Calculated properties

Q: What does GGA-PBEsol give for zinc blende GaN doped with 8.33% Sc on the cation sites (stress-free, one quasi-random Ga44Sc4N48 cell)?
A: The lattice constant a is 4.527 Å.

Q: What does HSE06 (as a correction to r²SCAN forces) give for GaP?
A: The lattice constant a is 5.463 Å.
Experimentally, it has a = 5.45 Å (cubic, 298 K).

Task: estimate the RPBE result for half-Heusler MgPtSb (F-43m, #216).
Answer: lattice constant a 6.406 Å
Experimentally, it has a = 6.263 Å (filled zincblende type).

Task: estimate the r²SCAN+rVV10 result for SrTiO3 perovskite with 2 In on Ti sites and 1 oxygen vacancy per 4 f.u. (lowest arrangement found, stress-free, space group Cm, pseudocubic axes a ≤ b ≤ c) (remark: not checked against measurements).
Answer: lattice constant a 3.969 Å, lattice constant b 4.046 Å, lattice constant c 4.089 Å, volume per formula unit 65.61 Å³, mean bond angle at the anions that join octahedra 158.5 degrees and largest deviation of a cell angle from 90° 1.9 degrees

Q: What does r2SCAN meta-GGA give for Ca/Ge co-doped rocksalt GaN with 8.33% Ca and 8.33% Ge on the cation sites (stress-free, one quasi-random Ga40Ca4Ge4N48 cell) (remark: not checked against measurements)?
A: The lattice constant a is 4.281 Å.

Task: estimate the GGA-PBEsol result for polar orthorhombic (Pca21) Hf0.5Zr0.5O2 with Al on 12.5% of the cation sites and Nb on 12.5% of the cation sites (stress-free, one quasi-random Hf12Zr12Al4Nb4O64 cell) (remark: not checked against measurements).
Answer: lattice constant a 5.275 Å, lattice constant b 4.955 Å and lattice constant c 5.017 Å

Q: What does DFT-LDA give for TiO2 (anatase, 8 f.u.) with 2 of the Ti sites occupied by Mg and 2 of the O sites vacant (lowest arrangement found, stress-free, space group P21, the ideal anatase cell's axes a ≤ b) (remark: not checked against measurements; the anatase cell is probably only metastable; the anatase cell is partly reconstructed)?
A: The lattice constant a is 3.424 Å, the lattice constant b is 3.781 Å, the lattice constant c is 10.070 Å, the volume per formula unit is 32.57 Å³ and the largest deviation of a cell angle from 90° is 2.1 degrees.

Q: What does r2SCAN meta-GGA give for Ni3Al (Pm-3m, #221) (remark: run without spin, though r2SCAN would give the crystal moments)?
A: The lattice constant a is 3.523 Å.
Experimentally, it has a = 3.568 Å (L12).